- Cl-covered Si(001)-2×1, strained by +3.0% in its plane, reaction GeH4(g) + Cl* → H* + GeH3Cl(g) (exchange with a surface group; the two bonds swap partners) at a surface Si atom, 2.51 nm² cell: transition-state theory on rev-vdW-DF2//r²SCAN+rVV10 (remark: not checked against measurements) log10 of the reaction rate per free site in s⁻¹ from the gas at 1 Torr and 400 °C -6.9, log10 of the reaction rate per free site in s⁻¹ from the gas at 1 Torr and 600 °C -4.5, log10 of the reaction rate per free site in s⁻¹ from the gas at 1 Torr and 800 °C -3.0, log10 of the reaction rate per free site in s⁻¹ from the gas at 1 Torr and 1000 °C -1.9
- α-cristobalite SiO2(101) surface with a single-silanol density of 4.9 nm⁻², reaction O-TaCl4* + NH3 → O-TaCl3(NH2)* + HCl (co-reactant's ligand exchange; following O-H* + TaCl5 → O-TaCl4* + HCl; the grafted Ta is bonded to one O and one OH of the surface), surface supercell of 1.63 nm²: transition-state theory on rev-vdW-DF2//r²SCAN+rVV10 (remark: r2SCAN+rVV10 missed its lab check on barriers; the products lie above the transition state) log10 of the reaction rate per free site in s⁻¹ from the gas at 1 Torr and 400 °C 2.1, log₁₀ of the first-order rate constant for reaction from the adsorbed state, in s⁻¹, at 100 °C -5.4, log₁₀ of the first-order rate constant for reaction from the adsorbed state, in s⁻¹, at 200 °C -1.7, log₁₀ of the first-order rate constant for reaction from the adsorbed state, in s⁻¹, at 300 °C 0.7, log₁₀ of the first-order rate constant for reaction from the adsorbed state, in s⁻¹, at 400 °C 2.4